First-principles data

## polar orthorhombic (Pca21) Hf0.5Zr0.5O2 with Se on 1.56% of the anion sites, stress-free, one quasi-random Hf16Zr16O63Se cell
r²SCAN+rVV10 results
volume per cation site: 33.95 Å³
mean polar displacement of the anions from their fluorite sites: 0.285 Å

## AlN(0001) at 0.75 monolayer F coverage (per outermost Al atom), etch step *AlF2 + *N + HF(g) + HF(g) → *AlF2-F + *N-H + HF(g), where F is shared with Al (HF splitting its H-F bond over AlF2 and N, with a second HF as the proton's relay), supercell cross-section 1.00 nm²
RPBE//r²SCAN+rVV10 results
remark: not checked against measurements; other bonds change too; the polar slab has an unscreened field
reaction energy (from the separated reactants to the separated products): -0.64 eV

## reaction IrCp(CO)2* → IrCp(CO)* + CO* on Ir(211) precovered with 7.7 NH per nm², cell cross-section 1.82 nm^2
r²SCAN+rVV10//rev-vdW-DF2 results
remark: the same calculation in rev-vdW-DF2 missed its lab check on clean surfaces' barriers
activation barrier from the adsorbed reactant: 0.27 eV
energy of the transition state relative to the gas-phase reactant: -3.14 eV
energy of the transition state less that on the clean surface, both relative to the gas: 2.31 eV

## W replacing Ga, plus added H, near the interface of an amorphous SiO2 layer on amorphous InGaZnO4, 2.7 Å from interface 1 on the amorphous InGaZnO4 side
r²SCAN results
remark: one site in one model; one charge is only metastable; the glass itself may hold the carrier; the passivant doesn't stay bonded at the defect; includes a wider rearrangement of the stack; an unsure charge correction; its depth differs with its charge; not checked against measurements
transition level above valence band of amorphous InGaZnO4 (+4/+1): 2.18 eV

## α-AlF3(11-20), ligand transfer F* + AlCl(CH3)2 → CH3* + AlFCl(CH3), which hands CH3 to a top Al atom (originally bonded to 5 F), 1.39 nm² cell
transition-state theory on HSE06-D3(BJ)//r²SCAN+rVV10 results
remark: r2SCAN+rVV10 missed its lab check on barriers; a higher saddle may lie on the way; a lower path may exist; the products lie above the transition state
log10 of the rate constant of crossing the barrier in s⁻¹ (from the adsorbed state, 150 °C): 7.4
log10 of the rate constant of crossing the barrier in s⁻¹ (from the adsorbed state, 250 °C): 8.4
log10 of the rate constant of crossing the barrier in s⁻¹ (from the adsorbed state, 350 °C): 9.2

## MgO (Fm-3m), Os on Mg's site, net spin 1 μB at charge +1 and 0 μB at charge 0
DD-r²SCAN results
transition level above valence band (+1/0): 4.64 eV
transition level below conduction band (+1/0): 3.98 eV

## beta-Si3N4 (0001) (clean surface), surface N atom (bonded to 3 Si; 0.4 Å below the adsorbate-free surface's top heavy atom; N-Si 1.68 to 1.78 Å) beside reacted SF6 (split into F2S (on N) and 4 × F (on Si)), θ = 0.67 nm⁻²
r²SCAN ΔSCF on r²SCAN+rVV10 geometries results
remark: its lab check passed, but had no case like this; the surface is metastable, as it has a lower form; other products may be lower
core-level N 1s binding energy (from the vacuum level of the adsorbate-free surface, calibrated to one measured line): 403.15 eV
core-level N 1s binding-energy shift (relative to the substrate's own line): 0.51 eV
initial-state part of the N 1s shift (relative to the substrate's own line): 0.53 eV
final-state (screening) part of the N 1s shift (relative to the substrate's own line): -0.02 eV

## HfO2 + 6.25 at.% Er (cation basis), orthorhombic Pbca, antipolar, with 1.56% of O sites empty to balance the dopant charge, epitaxial constraint: polar phase (111), biaxial strain -2%, orientation of lowest energy for this phase, 1 SQS, Hf30Er2O63
HSE06 on r²SCAN+rVV10 geometries results
remark: not checked against measurements; 4f levels left out
calculated band gap (counting any defect levels): 5.46 eV

## dissociation of MoI3* into MoI2* and I* on Si-terminated hexagonal MoSi2(10-11)
rev-vdW-DF2 results
remark: this method missed its lab check; the surface itself rearranges; no saddle, as the path falls straight to the products; the top lies below the separated reactants or products
energy of the proposed path's top above the adsorbed reactant: -0.03 eV

## Nb (Im-3m), cleavage through a sheet of interstitial H in the (110) plane, 3.24 H per nm² or 1 per 4 primitive cells of the plane, neutral cell, cut between atomic planes 2.34 Å apart
r²SCAN+rVV10 on r²SCAN geometries results
change in the relaxed work of separation per H atom (its segregation energy from the crystal to the new surface, negative if it embrittles): -0.52 eV
relative change in the relaxed work of separation (from the pure crystal's): -5.4 %

## zircon-type HfSiO4, substitutional Cd impurity at the Si site (Cd_Si)
DD-RSH-CAM results
remark: this charge state isn't settled
distance from the Cd atom to its nearest neighbour, O (charge -2): 1.98 Å
displacement of the Cd atom from the lattice site (charge -2): 0.10 Å
distance from the Cd atom to its nearest neighbour, O (charge -4): 2.09 Å
displacement of the Cd atom from the lattice site (charge -4): 0.81 Å

## conversion of adsorbed N2H4 to adsorbed NH2NH plus adsorbed hydrogen on Rh(211) covered beforehand by 1.7 hfac per nm², 1.78 nm² cell, hfac: hexafluoroacetylacetonate
harmonic transition-state theory on optB88-vdW//rev-vdW-DF2 results
remark: the same calculation in rev-vdW-DF2 missed its lab check on clean surfaces' barriers; the layer rearranges into a higher form than its reference, and a lower one may exist; the layer has a lower arrangement that the search missed; the barrier may be too high, as the path starts above the reactants' lowest state; the search may have missed a lower arrangement of the layer
log10 of the forward rate constant in s⁻¹ (200 °C): 0.8
log10 of the forward rate constant in s⁻¹ (300 °C): 3.0
log10 of the forward rate constant in s⁻¹ (400 °C): 4.6
log10 of the backward rate constant in s⁻¹ (300 °C, per site at unit coverages): 3.2

## initially unpassivated silver (111) surface with fluorine adsorbed to an areal density of 1.2 atoms/nm², reaction 1/2 F2(g) → F(surface), 0.86 nm^2 surface supercell
r²SCAN+rVV10 results
remark: this method missed its lab check
mean reaction energy (from zero up to this coverage): -2.92 eV

## hexagonal NbB2 (P6/mmm), Li interstitial migration
optB86b-vdW on r²SCAN geometries results
remark: not checked against measurements
migration barrier (within the (001) plane): 0.30 eV
migration barrier (in all three dimensions): 1.32 eV
solution energy at the highest saddle (against bulk Li): 6.45 eV
energy of the true interstitial above the lowest form, where it takes a host atom's site: 0.04 eV
migration barrier as a true interstitial, never resting on a host atom's site: 0.28 eV

## a bilayer of GaSe-type Ga2SSe (S-Ga-Ga-Se from the bottom) on GaS in AbbA BaaB stacking, sites lettered from the bottom, anions in capitals, strained to a common lattice
HSE06 on r²SCAN+rVV10 geometries results
remark: not checked against measurements
calculated band gap: 2.77 eV

## cuprite (Cu2O), Cl-vacancy pair (Cl_O–V_Cu), charge-state-specific ground-state geometry
HSE results
remark: the supercell may bias an open shell's anisotropy; not checked against measurements
transition level above the valence band top at a hydrostatic volume change of -1.5% (0/-1): 1.963 eV

## Al(CH3CH(CH2)CH3)2Br adsorbed on Al-terminated D023-ZrAl3(110)
rev-vdW-DF2 results
remark: some starts fell apart, so it may be short-lived
longest C-C bond length within the adsorbate: 1.55 Å

## gas-phase dissociative ionization e⁻ + CuCp(C2H4) → CuCp⁺ + C2H4 + 2 e⁻
CCSD(T)//ωB97X-D3(BJ) results
remark: not checked against measurements
thermochemical threshold energy at 0 K: 9.54 eV

## an extra Co atom in amorphous WO3, Fermi level at mid-gap
r²SCAN results
remark: not checked against measurements; a learned potential made the glass
most stable charge state: 2 e

## cubic diamond (C), substitutional Be atom (Be_C), charge -1, spin 1/2, about C3v symmetry, nucleus: C with 4 C at 1.53 to 1.55 Å, 4.02 Å from the atom with the most spin, mean of 3 alike
r²SCAN on HSE06 geometries results
remark: in a test radical the isotropic part was over 25% off the all-electron value
isotropic ¹³C hyperfine coupling a: 7.56 MHz
axial ¹³C hyperfine coupling b (A∥ = a + 2b): 2.94 MHz

## c-Si, Au-Fe pair (Au_Si–Fe_i), charge -1, spin 2, about Cs symmetry, nucleus: Si with 4 Si at 2.36 Å, 6.05 Å from the atom with the most spin, mean of 2 alike
DD-PBE0 on HSE06 geometries results
remark: the ground state is unsure
net spin on the atom (in its Voronoi cell): 0.019 electrons

## isolated In adatom on a 1T-SnS2 monolayer
transition-state theory on PBEsol with r²SCAN+rVV10's prefactor results
remark: the same calculation in r2SCAN+rVV10 missed its lab check on barriers; only a scale, as the barrier is under 3 kT
rate per path of hopping in the easiest direction (400 °C): 9.2e+10 s⁻¹

## bare platinum (111) substrate, band of the Pt-O stretch of O bonded to Mo and Pt (mixed with the skeletal bend at Mo bonded to Cl, two O and three Pt; one mode per cell) at the reacting site after the step MoO2Cl2 → MoO2Cl* + Cl*, supercell cross-section 1.1 nm²
rev-vdW-DF2 results
remark: such values missed their lab check in r2SCAN+rVV10; the product may have lower forms
harmonic wavenumber: 336 cm-1

## rutile SnO2 (P42/mnm), vanadium (V, which isn't a vacancy) on Sn's site, in its lowest form at each charge
DD-r²SCAN results
remark: not checked against measurements
transition level above valence band (0/-1): 3.17 eV
pressure coefficient of the transition level's height above the valence band (0/-1): 30 meV/GPa
pressure coefficient of the transition level's depth below the conduction band (0/-1): 24 meV/GPa

## cubic GaAs, vacancy-H pair (V_As–H_i), charge 0, Cs symmetry, local vibrational mode: the highest of 3, mainly a stretch of Ga-H
HSE06 at r²SCAN's lattice results
remark: the cell may be too small
harmonic wavenumber (64-site cell, one k-point): 1868 cm-1

## Si vacancy with 2 added H atoms near the HfO2/Si(001) interface, in the silicon, 3.1 Å away from interface 1 with HfO2, top (001) face
HSE results
remark: one site in one model; includes a wider rearrangement of the stack; its rebonding leaves an atom further out short of a bond; not checked against measurements
passivation reaction energy (negative if exothermic) exchanging atoms with H2 molecules (Fermi level at mid-gap of Si): -0.92 eV

## shorted metal-ferroelectric-metal structure of Pca2_1 HfO2(001) with Zr-terminated ZrN(111) as top and bottom electrodes, t_FE = 8 cation layers, B1-ZrN strained to the FE lattice, abrupt monodomain model, P vs. cubic fluorite
r²SCAN+rVV10 results
remark: not checked against measurements; the electrode is strained by up to 6.9%
out-of-plane electric field in the film (negative if it opposes the polarization): -2.8 MV/cm

## Σ99 (771)[1-10] symmetric tilt grain boundary in fcc Cu, elongated perpendicular to the interface at 0 K, in-plane lattice constrained, 66-site bicrystal, least width 2.5 Å, interfaces separated by 12 Å, 450 eV cutoff
RPBE results
remark: not checked against measurements; a lower structure of the boundary exists
last normal stress before it first gives way: 7.1 GPa

## interstitial C at the Σ5 (310)[001] symmetric tilt grain boundary in bcc Mo, GB coverage: 1 C/(0.31 nm²), loading: tension along the GB normal, T: 0 K, lateral lattice: fixed, bicrystal: 52 sites, min. width: 5.2 Å, GB spacing: 13 Å
GGA-PBEsol results
remark: not checked against measurements; too small to tell from the scatter between runs
change in the ideal tensile strength from the clean boundary's: 8.7 %

## gas-phase ligand exchange Cu(P(CH3)3)(acac) + Zn(C2H5)2 → Cu(P(CH3)3)(C2H5) + Zn(C2H5)(acac), acac: acetylacetonate
ωB97X-D3(BJ) results
reaction entropy at 298 K and 1 bar: 3.7 J/(mol K)
zero-point contribution to the reaction enthalpy: -0.1 kJ/mol

## c-BN, vacancy-H pair (V_N–H_i), charge +1, spin 1/2, about C3v symmetry, nucleus: B with 4 N at 1.56 Å, 3.12 Å from the atom with the most spin, mean of 3 alike
HSE results
remark: in a test radical the isotropic part was over 25% off the all-electron value
isotropic ¹¹B hyperfine coupling a: 5.66 MHz
axial ¹¹B hyperfine coupling b (A∥ = a + 2b): 0.69 MHz

## dried amorphous SiO2, with strained, exposed Si and 1.4 free OH per nm², Co atom (bonded to 7 C, and to Si of the surface) of intact adsorbed CoCp(CO)2, coverage 0.69 per nm²
HSE06 ΔSCF on r²SCAN+rVV10 geometries results
remark: not checked against measurements; one small patch, and a learned potential made the glass; the surface is metastable, as it has a lower form; at best metastable, as a reacted form is lower; less sure for a transition metal in a compound
core-level Co 2p3/2 binding-energy shift (relative to Co bonded to 7 C in gaseous CoCp(CO)2): 1.18 eV